First-principles data

compound  symmetry  theory  result
monoclinic C₉H₁₀ClNO₃  Cc  r2SCAN+rVV10  nitrogen electric field gradient (Vzz) -5.83 ×10²¹ V/m²; EFG asymmetry parameter η at the N site 0.24; unsigned quadrupole coupling constant (QCC) of N 2.88 MHz; position of the highest-frequency peak in the nitrogen NQR spectrum 2.34 MHz; chlorine electric field gradient (Vzz) 35.6 ×10²¹ V/m²; EFG asymmetry parameter η at the Cl site 0.03
WRh5  Amm2  r²SCAN  W 5d orbital occupancy per atom 4.8; EF-referenced center of mass of the occupied W 5d partial DOS -3.41 eV; Rh 4d orbital occupancy per atom 8.2; EF-referenced center of mass of the occupied Rh 4d partial DOS -3.20 eV
rhombohedral Rb₂Mg₃NpF₁₂  R-3m  r²SCAN  local magnetic moment on Np 2.66 Bohr magnetons
Y2Sn3  P4/m  r²SCAN  N(EF) including spin-orbit coupling 0.39 per eV per atom
rhombohedral RbLi₂ScBr₆  R-3  r2SCAN+rVV10  formation enthalpy -1.88 eV per atom
CuSc2InS4  Cmcm  r²SCAN  second-order elastic constant C44 27.0 GPa; second-order elastic constant C55 33.9 GPa; second-order elastic constant C66 47.0 GPa
trigonal Na₂PbF₆  P-31m  r²SCAN  density-of-states mass of conduction electrons 0.88 m_e; effective density of states for electrons at T = 300 K 2.1e+19 per cm³; hole effective mass mh* 17 m_e; mh* (DOS) 26 m_e; effective density of states for holes at T = 300 K 3.3e+21 per cm³; energy spacing of the two uppermost valence bands 0.00 eV
ScCoSi2  Cmcm  r²SCAN  interband ε2 at 3 eV 17; interband ε2 at 5 eV 12
tetragonal CaScSb  I4/mmm  r2SCAN+rVV10  ε1 at 633 nm 7.9; imaginary part of the dielectric function at 633 nm 3.9
tetragonal K₂MgV₂O₇  P4₂/mnm  HSE06  theoretical Eg (direct) 5.32 eV; theoretical energy gap including spin-orbit interaction 5.32 eV
monoclinic TlAg₂TeBr₈  P2/m  r2SCAN+rVV10  density of states at the Fermi level 0.16 per eV per atom
Ti2Fe3Sn2  R3m  r²SCAN  shortest Fe–Sn bond length 2.58 angstrom; shortest Ti–Fe bond length 2.60 angstrom
monoclinic (NH₄)₂SrFe(CN)₆  P2₁/c  r2SCAN+rVV10  second-order elastic constant C46 -0.2 GPa
triclinic C₁₂H₁₆O₆  P-1  r2SCAN+rVV10  effective electron mass at 7° to the a direction 5.3 m_e; me* at 24° from [11−1] 16 m_e; electron effective mass at 19° from the normal to the ab plane 36 m_e
tetragonal Ta₂VMo  P4/mmm  r²SCAN  absorption cross section per particle volume (C_abs/V) for a small sphere immersed in water, 400 to 700 nm 12 μm²/μm³; absorption cross section per particle volume (C_abs/V) for a small sphere immersed in water, 700 to 1350 nm 4.2 μm²/μm³
orthorhombic Cu₂OSe  Cmcm  r²SCAN  mean Cu Bader volume 11.3 Å^3; mean O Bader volume 10.9 Å^3; mean Se Bader volume 21.9 Å^3